Calculated properties

formula & space group & case & functional & remark & result \\
\hline
molybdenum & - & Ga on a lattice site & RPBE & the same calculation in PBEsol missed its lab check & trace of the relaxation volume tensor -1.0 Å^3; slope of the defect formation energy versus biaxial strain in the (110) plane (tensile positive) 17 meV/%; strain coefficient of the formation energy for uniaxial stress along [100], tension positive 8 meV/% \\
β-gallia & C2/m, No. 12 & Os atom occupying a Ga lattice site, most stable geometry for each charge state & DD-r²SCAN & not checked against measurements & relaxation volume in charge state +2 with the Fermi level at the valence band maximum 4.0 Å^3; defect relaxation volume in charge state +2 at E$_{F}$ = E$_{CBM}$ 18.3 Å^3 \\
3C-SiC & F-43m & interstitial He, in the lowest form on its migration path & DFT-r2SCAN & not checked against measurements & relaxation volume in charge state 0 3.9 Å^3 \\
α-Al2O3 & R-3c & Si on Al's site, in its lowest form at each charge & DD-r²SCAN & not checked against measurements & relaxation volume in charge state -1 with the Fermi level at the valence band maximum 9.0 Å^3; defect relaxation volume in charge state -1 at E$_{F}$ = E$_{CBM}$ 1.0 Å^3; slope of defect formation energy vs. (001) biaxial tensile strain, charge state -1, Fermi level at VBM -395 meV/%; linear coefficient of E$_{f}$(ε) for uniaxial stress in the [100] direction, ε > 0 in tension, charge state -1, ε$_{F}$ at the VBM -139 meV/% \\
polar orthorhombic hafnium dioxide & Pca2$_{1}$, No. 29 & H interstitial, in the lowest-energy configuration along its migration path & DFT-r2SCAN & not checked against measurements & relaxation volume in charge state -1 with the Fermi level at the valence band maximum 3.5 Å^3; defect relaxation volume in charge state -1 at E$_{F}$ = E$_{CBM}$ 1.7 Å^3 \\
gallium(III) nitride & - & Sb atom occupying a Ga lattice site, most stable geometry for each charge state & HSEsol & not checked against measurements & relaxation volume in charge state 0 11.0 Å^3; slope of the defect formation energy versus biaxial strain in the (001) plane (tensile positive) for charge state 0 -128 meV/%; ∂E$_{form}$/∂ε for [100] uniaxial loading with free lateral relaxation, tensile strain positive, charge 0 -43 meV/% \\
L12 scandium trialuminide & - & Cr atom occupying an Al lattice site & DFT-PBEsol & not checked against measurements & trace of the relaxation volume tensor 0.0 Å^3; solute local moment 2.8 μ_B; change in total magnetic moment due to the defect 3.0 μ_B; (dE_f/dε_∥)_min over orientations, (001) biaxial strain, tension positive -3 meV/%; upper bound over defect orientations of the formation energy change per unit tensile biaxial strain in the (001) plane 6 meV/%; dE_f/dε for uniaxial stress ∥ [100] (ε > 0 in tension, min. over orientations) -5 meV/% \\
elemental silicon & - & Rh on a lattice site, most stable geometry for each charge state & DD-r²SCAN & the spin is unsure & relaxation volume in charge state -1 with the Fermi level at the valence band maximum -5.4 Å^3; defect relaxation volume in charge state -1 at E$_{F}$ = E$_{CBM}$ -2.6 Å^3; lower bound over defect orientations of the formation energy change per unit tensile biaxial strain in the (001) plane, charge -1, Fermi level at VBM -41 meV/%; max. slope of formation energy vs. (001) biaxial tensile strain across orientational variants of the defect, q = -1, E$_{F}$ = VBM 83 meV/%; strain derivative of the defect formation energy for uniaxial stress along [110] (tensile strain positive), charge state -1, E$_{F}$ at the VBM, minimum over defect orientations -111 meV/%; maximum strain derivative of the defect formation energy over orientations, uniaxial tension along [110], charge state -1, Fermi level at the VBM 73 meV/% \\